Computed values

Ta2Nb4GaAl3 (Amm2, orthorhombic) | r2SCAN+rVV10 | formation enthalpy: -0.4 eV atom⁻¹
Cu10HgZn4Ge4SiTe20 (I-4, tetragonal) | HSE06 | formation enthalpy: -0.3 eV atom⁻¹
Cs2LiCoH6 (P-3m1, trigonal) | r2SCAN+rVV10 | formation enthalpy: -0.4 eV atom⁻¹
Rb2SnTe4 (Pnma, orthorhombic) | r2SCAN+rVV10 | formation enthalpy: -0.7 eV atom⁻¹
SiS2 (P42/mcm, tetragonal) | HSE06 | formation enthalpy: -0.8 eV atom⁻¹ [lab value: SiS2 (Ibam): formation enthalpy -250.6 kJ/mol (298 K)]
BiMg2O4 (Fd-3m, cubic) | r2SCAN | formation enthalpy: -2.1 eV atom⁻¹
Ge2Te5 (R-3m, rhombohedral) | optB86b-vdW | formation enthalpy: 0.0 eV atom⁻¹
NiSiP (P213, cubic) | r2SCAN | formation enthalpy: -0.1 eV atom⁻¹
WRe2B (Cmcm, orthorhombic) | r2SCAN | formation enthalpy: -0.3 eV atom⁻¹
BaAcCoNiC4 (P41, tetragonal) | r2SCAN+rVV10 | formation enthalpy: -0.1 eV atom⁻¹
Sc5Hf2N7 (C2/m, monoclinic) | r2SCAN | formation enthalpy: -2.2 eV atom⁻¹
ScPSe4 (C2/m, monoclinic) | HSE06 | formation enthalpy: -0.9 eV atom⁻¹
RhIr2 (Immm, orthorhombic) | HSE06 | formation enthalpy: 0.0 eV atom⁻¹
Cs2HgSnTe4 (P4/nbm) | r2SCAN+rVV10 | formation enthalpy: -0.7 eV atom⁻¹
Al3SiP2ON7 (Pm, monoclinic) | r2SCAN | formation enthalpy: -1.3 eV atom⁻¹
BeZnSn2As4 (I-4, tetragonal) | r2SCAN | formation enthalpy: -0.3 eV atom⁻¹